Computed values

formula	space group	system	functional	remark	result
La3Li2C	I4/mmm, No. 139	-	r2SCAN	the magnetic order is undecided	largest atomic moment 0.09 μB; magnetisation 0.08 T; size of the spin polarisation at Fermi level 27 %
OsW3Zr2	R-3m, No. 166	-	r2SCAN	-	volume 18.1 Å³ per atom
UB4O8	C2/c, No. 15	-	HSE06	-	volume 8.5 Å³ per atom
In7GdSe20	P1, No. 1	-	r2SCAN+rVV10	-	bulk modulus 18 GPa
TiGe2O6	P-31m, No. 162	-	HSE06	-	energy of formation -2.12 eV per atom
MoSnTiO7	P2_1/c, No. 14	(001) slab	band alignment in G0W0 (on r2SCAN's bands)	-	ionisation energy by G0W0 9.28 eV; electron affinity by G0W0 at the most stable face 6.25 eV
AlInO3	Pnma, No. 62	start: r²SCAN, carriers: electrons	G0W0@r2SCAN, with spin-orbit coupling where it matters, at 300 K	-	density-of-states mass of the electrons by G0W0 0.30 mₑ
Ba3Y2O6	Cmce	-	r2SCAN	-	computed band gap 3.04 eV